PBEsol on HSE06 geometries gives an oxygen dopant on a nitrogen site paired with an yttrium dopant on an aluminum site in 2H-aluminum nitride (charge 0, spin 1/2, about C1 symmetry, nucleus: Al with 3 N at 1.90 to 1.92 Å and 1 O at 2.01 Å, with the most spin) (remark: this charge is never the stable one) a ²⁷Al quadrupolar coupling constant of 9.25 MHz and a spin-up minus spin-down electron count in the atom's Voronoi cell of 0.210 electrons.